First-principles data

Within RPA@r2SCAN, Ir1 Sn2 [Fm-3m, No. 225] is found to have a formation energy of -0.33 eV/atom.
Hf4Cr2ZnCd [Pmmm] (2 + 2 superlattice) was studied in HSE, where its formation energy equals 0.21 eV/atom.